Compound & Space group & Theory & Volume per atom [Å3/atom] \\
\hline
AlCMoNb & P$\bar{6}$m2, no. 187 & SevenNet-l3i5 (machine-learned potential) & 14 \\
PtAl5 & P4/mmm & SevenNet-l3i5 (machine-learned potential) & 16 \\